First-principles data

Q: What does PET-OMAD-S+D3(BJ) (machine-learned potential) give for monoclinic Ca4Zn2As2BiSb (space group No. 8)?
A: The Hill shear modulus is 27.86 GPa, the Hill-averaged Young's modulus is 69.92 GPa, the Poisson's ratio (Voigt–Reuss–Hill average) is 0.255, the polycrystalline longitudinal elastic wave velocity vl is 3.988 km/s, the transverse wave speed cT in a polycrystalline solid is 2.288 km/s and the ΘD (elastic) is 262.0 K.

Task: estimate the MACE-MPA-0+D3(BJ) (machine-learned potential) result for tetragonal Li2MgCdAs2 (space group No. 115).
Answer: Hill shear modulus 30.84 GPa, Hill-averaged Young's modulus 78.74 GPa, C11 103.5 GPa, C12 33.53 GPa, C13 40.42 GPa and C33 93.21 GPa

Q: What does EAM (force field) give for hexagonal Ta3Co2Cu3 (space group No. 189)?
A: The Hill shear modulus is 55.00 GPa, the Hill-averaged Young's modulus is 148.3 GPa, the C11 is 249.3 GPa, the C12 is 121.6 GPa, the C13 is 150.1 GPa and the C33 is 161.9 GPa.

Q: What does rVV10 give for monoclinic MgMn2Cl6 (space group No. 12) (remark: not the ground state)?
A: The Hill shear modulus is 12.30 GPa, the Hill-averaged Young's modulus is 31.80 GPa, the maximum atom-resolved spin moment is 4.489 μ_B and the Poisson's ratio (Voigt–Reuss–Hill average) is 0.293.

Task: estimate the PET-OMat-S (machine-learned potential) result for tetragonal MgPdGa (space group No. 107).
Answer: Hill shear modulus 35.67 GPa, Hill-averaged Young's modulus 93.77 GPa, C11 112.1 GPa, C12 89.37 GPa, C13 63.06 GPa and C33 107.7 GPa

Task: estimate the PET-MAD-S 1.6 (machine-learned potential) result for Ge3Sn3S4Se2 (space group C2/m).
Answer: Hill shear modulus 27.43 GPa, Hill-averaged Young's modulus 67.51 GPa, Poisson's ratio (Voigt–Reuss–Hill average) 0.231, polycrystalline longitudinal elastic wave velocity vl 3.933 km/s, transverse wave speed cT in a polycrystalline solid 2.327 km/s and ΘD (elastic) 267.9 K

Task: estimate the PET-OMAD-S (machine-learned potential) result for trigonal GeSi8C3 (space group No. 156).
Answer: Hill shear modulus 56.72 GPa, Hill-averaged Young's modulus 145.7 GPa, C11 153.0 GPa, C12 61.92 GPa, C13 87.97 GPa and C33 292.8 GPa

Task: estimate the PET-MAD-S 1.6 (machine-learned potential) result for triclinic Ag2InAlS2TeSe (space group No. 1).
Answer: Hill shear modulus 15.21 GPa, Hill-averaged Young's modulus 41.47 GPa, Poisson's ratio (Voigt–Reuss–Hill average) 0.363, polycrystalline longitudinal elastic wave velocity vl 3.745 km/s, transverse wave speed cT in a polycrystalline solid 1.735 km/s and ΘD (elastic) 196.9 K

Q: What does PET-OMat-S+D3(BJ) (machine-learned potential) give for monoclinic Al4Ge4Te3S (space group No. 6)?
A: The Hill shear modulus is 17.69 GPa, the Hill-averaged Young's modulus is 43.37 GPa and the Poisson's ratio (Voigt–Reuss–Hill average) is 0.226.

Q: What does PET-OMat-S (machine-learned potential) give for orthorhombic Zr3Al4 (space group No. 71)?
A: The Hill shear modulus is 62.92 GPa, the Hill-averaged Young's modulus is 157.0 GPa, the Poisson's ratio (Voigt–Reuss–Hill average) is 0.248, the polycrystalline longitudinal elastic wave velocity vl is 6.294 km/s, the transverse wave speed cT in a polycrystalline solid is 3.645 km/s and the ΘD (elastic) is 450.4 K.

Q: What does SevenNet-l3i5 (machine-learned potential) give for monoclinic Fe10SnGe (space group No. 12)?
A: The Hill shear modulus is 42.20 GPa, the Hill-averaged Young's modulus is 114.1 GPa, the Poisson's ratio (Voigt–Reuss–Hill average) is 0.351, the polycrystalline longitudinal elastic wave velocity vl is 4.707 km/s, the transverse wave speed cT in a polycrystalline solid is 2.252 km/s and the ΘD (elastic) is 325.2 K.

Q: What does SevenNet-0 (machine-learned potential) give for MgSnCl6 (space group R-3)?
A: The Hill shear modulus is 16.23 GPa, the Hill-averaged Young's modulus is 38.31 GPa, the C11 is 33.40 GPa, the C12 is 3.38 GPa, the C13 is 15.65 GPa and the C33 is 59.28 GPa.

Task: estimate the PET-OMat-S (machine-learned potential) result for NbPt6Zn (space group Cmmm).
Answer: Hill shear modulus 85.51 GPa, Hill-averaged Young's modulus 226.7 GPa, maximum phonon frequency at Γ (simulation cell) 205.6 cm-1, total energy with respect to the P4/mmm-ordered phase 33.35 meV atom⁻¹, Poisson's ratio (Voigt–Reuss–Hill average) 0.326 and polycrystalline longitudinal elastic wave velocity vl 4.325 km/s

Task: estimate the SevenNet-0 (machine-learned potential) result for orthorhombic FeNi5Pd (space group No. 44).
Answer: Hill shear modulus 63.35 GPa, Hill-averaged Young's modulus 172.3 GPa, Poisson's ratio (Voigt–Reuss–Hill average) 0.360, polycrystalline longitudinal elastic wave velocity vl 5.563 km/s, transverse wave speed cT in a polycrystalline solid 2.601 km/s and ΘD (elastic) 385.7 K

Q: What does PET-OMat-S (machine-learned potential) give for orthorhombic HfNiPb (space group No. 62)?
A: The Hill shear modulus is 28.51 GPa, the Hill-averaged Young's modulus is 76.01 GPa, the Poisson's ratio (Voigt–Reuss–Hill average) is 0.333, the polycrystalline longitudinal elastic wave velocity vl is 2.998 km/s, the transverse wave speed cT in a polycrystalline solid is 1.500 km/s and the ΘD (elastic) is 186.4 K.

Q: What does SevenNet-0 (machine-learned potential) give for trigonal Co2Ga3 (space group No. 164)?
A: The Hill shear modulus is 42.03 GPa, the Hill-averaged Young's modulus is 113.4 GPa, the C11 is 178.1 GPa, the C12 is 101.0 GPa, the C13 is 81.05 GPa and the C33 is 252.9 GPa.